Simulation summary

crystal  space group  case  theory  remark  formation energy from the elements [eV atom⁻¹]
Ag4 Al3 Ga1 Te12 Zn4  P1  -  PET-OMat-S (machine-learned potential)  -  -0.38
B2 La4 O5  C2/m  -  SevenNet-l3i5 (machine-learned potential)  -  -2.49
Cl1 Pr1 Te1  P4/nmm  -  DFT-PBEsol  -  -1.84
Bi1 F1 S1  P3m1  two-dimensional structure, 1 layer  mBEEF  doubtful: it includes the strain energy of another functional's geometry  -1.22
ZrSeTe  P63mc  -  DFT (LDA)  doubtful: it includes the strain energy of another functional's geometry  -1.14
N5 Nb2 Ti2 Zr1  I4mm  -  DFT (r2SCAN)  -  -1.60
La2SbSe  R-3m  -  vdW-DF-cx  doubtful: it includes the strain energy of another functional's geometry  -1.66
Ag2Ga2TeSe3  P1  -  PET-OMat-S (machine-learned potential)  -  -0.30
Ti5Ru4Zn  P4/mmm  -  PET-OMat-S (machine-learned potential)  -  -0.63
Br12 Cs1 Pb4 Rb3  Im$\bar{3}$m  -  PET-OMAD-S (machine-learned potential)  -  -1.34
As2 B1 Ga2 Sb1  Imm2  -  DFT (r2SCAN)  -  -0.17
Co1 Ni3 Pt1  R3m  -  DFT (r2SCAN)  doubtful: it includes the strain energy of another functional's geometry  0.03
Nb1 Ru3 Ta1 Ti1  P4mm  -  vdW-DF2  doubtful: it includes the strain energy of another functional's geometry  -0.39
S5 Te1 Zr3  R3  -  r²SCAN+rVV10  doubtful: it includes the strain energy of another functional's geometry  -1.72
Hf1 S3 Se3 Sn2  R3  -  r²SCAN+D3(BJ)-ATM  -  -0.85
Rh4Ni  I4/m  -  DFT-PBEsol  -  0.02